First-principles data

With DFT-r2SCAN, we obtain for BiF6K2Na [P2_1/c, no. 14] a splitting of the top two valence bands of 0.00 eV.